We ran DFT (r2SCAN) on Ge2LaMnPd in No. 119 (UUD spin structure) (remark: doubtful) and found that its energy relative to the solution from a ferromagnetic initial guess is 38.18 meV per Mn atom.